Computed values

HgAlSbTe (space group Pmn21) / r2SCAN / formation energy -0.26 eV/atom